Calculated properties

romarchite (SnO), neutral vacancy on the O sublattice, +0.5% biaxial (001) strain, 32-atom supercell, O-rich conditions / vdW-DF-cx (remark: doubtful: it includes the strain energy of another functional's geometry) / formation energy 3.9 eV
monoclinic NiAs2(001) (C2/c, monoclinic), 7.9 Å thick film / GGA-PBE / work function 4.8 eV
tetragonal Nb4KO5F (P4/mmm, tetragonal), C replacing O (4-fold site), 1 out of 15 / GGA-PBEsol / density of states within about 0.4 eV of the Fermi level 0.329 states/eV per atom
Cs3KP2O6F2 (Pmn21) / r²SCAN / mean electron effective mass 0.46 electron masses
monoclinic InBiSb2Te6 (Cm, monoclinic), nanosheet, 2-layer / PBE+D3(BJ) (remark: doubtful) / electron affinity 4.5 eV
orthorhombic BaSiN2(001) (Cmce, orthorhombic), 7.7 Å thick film / GGA-PBE / surface energy 1.3 J/m²
trigonal InGa2Sb3 (P3m1, trigonal) / PET-MAD-S 1.6 (machine-learned potential) / volume 31 Å³ per atom
NaLuS2 (R-3m), N substituting for S, 1 in 14 / GGA-PBEsol / substitution energy 3.3 eV
cubic Li3As(110) (Fm-3m, cubic), 19.5 Å thick film / GGA-PBE / mean distance to the nearest neighbour 2.604 Å / distance between the film's outermost nuclei 17.72 Å / shortest distance between two atoms 2.506 Å
trigonal Gd8O8SeS3 (P-3m1, trigonal) / SevenNet-l3i5 (machine-learned potential) / bulk modulus 106 GPa
Cu2HgBr4 (I-42m), Bi substituting for Hg, 1 in 5 / DFT-LDA (remark: doubtful: it relaxed to a cell whose proportions differ from the given one's by over 8%) / substitution energy 1.0 eV
Ga2NAs (P3m1), (11-20) surface, 7.2 Å film / GGA-PBEsol / surface energy 0.2 J/m²
monoclinic ZnMgO2 (C2, monoclinic) / GGA-PBEsol / calculated widest gap near the Fermi level 1.829 eV / calculated gap between filled and empty levels 1.829 eV [measured: Mg0.5Zn0.5O (alloy): band gap = 4.5 eV (film)]
anatase-type ZrO2 (I41/amd), (110) surface, 8.5 Å film / GGA-PBE (remark: doubtful: it includes the strain energy of another functional's geometry) / surface energy 1.4 J/m² [measured: ZrO2 (phase not stated): mean surface energy = 0.6 J/m²]
cubic TiCo(110) (Pm-3m, cubic), 6.2 Å thick film / GGA-PBE (remark: doubtful: it includes the strain energy of another functional's geometry) / surface energy 1.7 J/m²
trigonal TiS2 (P-3m1, trigonal), nanosheet, 2-layer / PBE+D3(BJ) / mean distance to the nearest neighbour 2.413 Å / height between the outermost atoms 8.457 Å / mean spacing of the layers 5.584 Å
orthorhombic NiCoFe(100) (Imm2, orthorhombic), 6.0 Å thick film / optB88-vdW / work function 4.7 eV
trigonal AlMoGe (P3212, trigonal), Ga replacing Ge, 1 out of 9 / GGA-PBEsol / substitution energy 0.3 eV
RuCu2Al6 (P-3m1), Mn substituting for Cu, 1 in 8 / GGA-PBEsol / substitution energy 1.0 eV
B2 NiMn (Pm-3m) / GGA-PBE / density of states within about 0.2 eV of the Fermi level 0.746 states/eV per atom / mean Fermi velocity 3.607 10⁵ m/s / spin polarisation near the Fermi level -57.90 % / largest spin moment on one atom 3.474 μB
hcp Cu (P63/mmc), (10-10) surface, 13.1 Å film / WC (remark: doubtful: it includes the strain energy of another functional's geometry) / surface energy 1.7 J/m² [measured: Cu (phase not stated): mean surface energy = 1.72 J/m² (at the melting point)]
hexagonal Y4As2S3 (P-6m2, hexagonal) / DFT-LDA / elastic constant C44 30.79 GPa / highest zone-centre vibration of the computed cell 375.8 cm⁻¹ / Poisson's ratio (Hill average) 0.304 / longitudinal speed of sound in a polycrystal 5.042 km/s / transverse speed of sound in a polycrystal 2.676 km/s / elastic Debye temperature 308.6 K
InGaAlSb3 (Imm2), (100) surface, 6.7 Å film / PBEsol+D3 (remark: doubtful: it includes the strain energy of another functional's geometry) / surface energy 0.7 J/m²
WTeSe (C2/m), sheet, 1 layer / HSE06@PBE / electron affinity 3.0 eV